{"formula": "oxygen vacancy near the interface between a HfO2/SiO2 stack and Si0.75Ge0.25(001) strained to the silicon lattice", "case": "0.3 Å into the Si0.75Ge0.25 from interface 1, the upper (001) face of Si0.75Ge0.25 against SiO2, total charge 0, reaction: Si-Si + HF → Si-F + H-Si", "xc": "r2SCAN + harmonic transition-state theory", "remark": "one path at one site in one model; only H's modes are counted; no tunnelling; not checked against measurements", "ratio of forward rate constants for H and D, kf(H)/kf(D), at 125 °C": 3.8, "ratio of forward rate constants for H and D, kf(H)/kf(D), at 400 °C": 2.3, "reverse H/D kinetic isotope effect at 125 °C": 2.0, "reverse H/D kinetic isotope effect at 400 °C": 1.6}
{"formula": "C_Se in free-standing monolayer Janus 2H-MoSSe", "xc": "HSE06 hybrid DFT", "remark": "such sites, shapes and spins missed their lab check", "N_↑ − N_↓ (q = -1) [Bohr magnetons]": 1, "nearest-neighbor C–Mo distance in charge state -1 [Å]": 2.03, "Bader (QTAIM) charge of the C atom, q = -1 [e]": -0.96}
{"formula": "amorphous InGaZnO4 of low density (4.75 g/cm³)", "case": "Zn atom (bonded to 4 O; 2.66 Å from the defect) at interstitial H (charge -1; as H on metal; nearest metals Zn at 1.6 Å, In at 2.5 Å, Zn at 2.7 Å, Zn at 3.0 Å and In at 3.1 Å)", "xc": "r2SCAN meta-GGA", "remark": "such values missed their lab check; a learned potential made the glass; usually not the lowest form at this charge; includes a lasting rearrangement of the glass", "⁶⁷Zn C_Q [MHz]": -19.3, "asymmetry parameter η of the electric field gradient tensor": 0.73}
{"formula": "monoclinic gallium oxide", "case": "C interstitial defect, total magnetic moment 1 μB for q = -1 and 0 μB for q = -2", "xc": "r2SCAN meta-GGA", "mass-weighted atomic displacement between the relaxed -1 and -2 charge states [amu^½ Å]": 1.92, "maximum atomic displacement between charge states -1 and -2 [Å]": 0.12}
{"formula": "LiNbO3 (lithium niobate)", "sg": "R3c, rhombohedral", "case": "LiNbO3 prototype, uniaxial deformation normal to the (10-10) plane, zero transverse strain", "xc": "r2SCAN meta-GGA", "tensile Cauchy stress σ at a strain of 1.2% [GPa]": 2.31, "tensile Cauchy stress σ at a strain of 3% [GPa]": 5.24, "tensile Cauchy stress σ at a strain of 6% [GPa]": 8.92, "tensile Cauchy stress σ at a strain of 7.5% [GPa]": 10.0, "tensile Cauchy stress σ at a strain of 8.2% [GPa]": 9.91}
{"formula": "bare (110)-oriented tungsten surface", "case": "O atom (bonded to 3 W of the surface) of the adsorbed product of the step MoO2Cl2 → MoOCl2* + O*, surface coverage 0.88 nm⁻²", "xc": "r2SCAN ΔSCF on r2SCAN+rVV10 geometries", "remark": "not checked against measurements; the product may have lower forms", "O 1s XPS chemical shift referenced to O bonded to Mo in the free MoO2Cl2 molecule after addition of the adsorbate-free surface's work function [eV]": -2.99, "initial-state contribution to the O 1s core-level shift relative to O bonded to Mo in gas-phase MoO2Cl2, with the work function of the adsorbate-free surface added [eV]": -0.16, "final-state effect on the O 1s core-electron binding energy shift from O bonded to Mo in gaseous MoO2Cl2, with energy scales aligned by adding the adsorbate-free surface's work function [eV]": -2.83}
{"formula": "gas-phase reaction MoH2(EtCp)2 → MoH(EtCp)2 + H", "xc": "a collision-limit estimate on PBE0-D3(BJ) with Lindemann falloff", "remark": "not checked against measurements", "upper bound on the rate constant as log10(k/s⁻¹), 300 °C, 100 Pa N2": -7.7}
{"formula": "non-crystalline Al2O3 with 7.2 surface OH groups per square nanometer", "case": "reaction Mo(CO)6 → Mo(CO)5* + CO at a full inhibitor layer of acetylacetone (enol) (bound by Hacac + OH* → C5H7O2* + H2O; 3.6 per nm²), slab cell with a surface area of 1.11 nm²", "xc": "rev-vdW-DF2//r2SCAN+rVV10", "remark": "not checked against measurements; a surface atom is drawn up, over an unknown barrier; an unconfirmed saddle; one patch of a glass that a learned potential made; the slab has a lower form", "apparent activation energy relative to the separated reactants [eV]": 1.59, "activation energy from the adsorbed state [eV]": 1.96}
{"formula": "gas-phase reaction Cu(NEt2) → Cu(NHEt) + C2H4", "xc": "CCSD(T)//PBE0-D3(BJ)", "remark": "not checked against measurements", "molar enthalpy of reaction, Δ_rH_m, at 298 K [kJ/mol]": 82.3}
{"formula": "oxygen vacancy (V_O) in amorphous indium gallium oxide with In:Ga = 3:1", "case": "simulation cell of 180 atoms, sample ID 6", "xc": "HSE06 hybrid DFT", "remark": "a learned potential made the glass; not checked against measurements; corrected for the glass's own relaxation", "activation energy for long-range migration out of the deepest trap site, charge +2 [eV]": 1.30}
{"formula": "the transition state for diffusion of H into the ferromagnetic Ni(111) surface", "case": "2.1 H atoms/nm², between its most stable site up to 2.15 Å deep and that 2.15 to 4.3 Å deep", "xc": "rev-vdW-DF2", "maximal displacement magnitude among host atoms [Å]": 0.11, "host deformation energy [eV]": 0.23}
{"formula": "gaseous AsOI2", "case": "name: diiodooxoarsenic", "xc": "binary-encounter-Bethe (BEB) theory on Hartree-Fock orbitals with an ωB97M-V threshold", "remark": "not checked against measurements", "ionization rate constant Kiz for Maxwellian electrons at Te = 2 eV [m³/s]": 5.7e-16, "ionization rate constant Kiz for Maxwellian electrons at Te = 3 eV [m³/s]": 4.4e-15, "ionization rate constant Kiz for Maxwellian electrons at Te = 5 eV [m³/s]": 2.6e-14, "ionization rate constant Kiz for Maxwellian electrons at Te = 10 eV [m³/s]": 1.2e-13}